Calculated properties

[DFT (r2SCAN)] a-InGaZnO (In:Ga:Zn = 2:1:1), In atom (bonded to 6 O; to 5 O without the defect; 2.62 Å from the defect) at interstitial H (charge -1; as a hydroxyl; nearest metals In at 2.4 Å, In at 2.6 Å, Zn at 2.6 Å, In at 2.6 Å and In at 3.3 Å) (remark: such values missed their lab check, which had only other elements; a learned potential made the glass; it may ionize in a larger cell; metals trap two of the electrons, and in HSE06 such forms are almost never as stable as charge +1): ¹¹⁵In quadrupolar coupling constant C_Q = -121 MHz, electric-field-gradient (EFG) asymmetry η = 0.75
[r2SCAN with semicore states] amorphous In-Ga oxide (In:Ga = 1:1), In atom (bonded to 6 O at 2.07 to 2.59 Å), defect-free, quenched sample 2 (remark: such values missed their lab check, which had only other elements; a learned potential made the glass): ¹¹⁵In quadrupolar coupling constant C_Q = -269 MHz
[LAK on r2SCAN geometries] a-InGaZnO (In:Ga:Zn = 1:1:2), In atom (bonded to 5 O; 3.59 Å from the defect) at interstitial H (charge -1; as a hydroxyl; nearest metals Zn at 2.3 Å, Zn at 2.5 Å, Zn at 2.6 Å, In at 2.9 Å and Zn at 2.9 Å) (remark: such values missed their lab check, which had only other elements; a learned potential made the glass; it may ionize in a larger cell; metals trap two of the electrons, and in HSE06 such forms are almost never as stable as charge +1; includes a lasting rearrangement of the glass): ¹¹⁵In quadrupolar coupling constant C_Q = 233 MHz
[HSE06 on r2SCAN geometries] amorphous InGaZnO4 cooled from the melt at 270 K/ps, In atom (bonded to 6 O; 3.85 Å from the defect) at interstitial H (charge +1; as a hydroxyl; nearest metals Zn at 2.6 Å, Ga at 2.7 Å, In at 2.7 Å, Zn at 2.7 Å and Zn at 2.8 Å) (remark: such values missed their lab check, which had only other elements; a learned potential made the glass; the sign means little, as η is near 1): ¹¹⁵In quadrupolar coupling constant C_Q = 158 MHz